triclinic Ga2MgTeSe3 (P1) was studied in PBEsol, where its bulk modulus B equals 34 GPa.

Within PBEsol, tetragonal Ga3Y6Ca2Si (I4mm) is found to have a bulk modulus B of 44 GPa.

MgZn2C3N6 (C2/m) was studied in PBEsol, where its bulk modulus B equals 115 GPa.

Within PET-OMAD-S (machine-learned potential), tetragonal ZnPt3V2 (P4/mmm) is found to have a bulk modulus B of 227 GPa.

hexagonal Ta2P3 (P-6m2) was studied in HSE12s, where its bulk modulus B equals 162 GPa.

Y2CuSn (P4/mmm) was studied in PET-OMAD-S (machine-learned potential), where its bulk modulus B equals 67 GPa.

cubic AlLu (Pm-3m) was studied in r²SCAN, where its bulk modulus B equals 72 GPa.

monoclinic Cd2MgSTe2 (Cm) was studied in PBEsol, where its bulk modulus B equals 45 GPa.

orthorhombic Sn3Fe6Si2Ge (Immm) was studied in r²SCAN, where its bulk modulus B equals 192 GPa.

orthorhombic CuRu2Sc3 (Cmmm) was studied in PBEsol, where its bulk modulus B equals 136 GPa.

Within PBEsol, cubic CrYF6 (Fm-3m) is found to have a bulk modulus B of 95 GPa.

Within PBEsol, monoclinic FeVNb2Ti2 (C2/m) is found to have a bulk modulus B of 171 GPa.

Within PBEsol, orthorhombic Rh2Mo (Cmcm) is found to have a bulk modulus B of 302 GPa.

cubic WZrK2O6 (Fm-3m) was studied in PBEsol, where its bulk modulus B equals 179 GPa.

Within PBEsol, monoclinic ordered IrSi0.5Ge1.5 (Pm) is found to have a bulk modulus B of 159 GPa.

Within PBEsol, PtCoNi2Si2 (P4mm) is found to have a bulk modulus B of 229 GPa.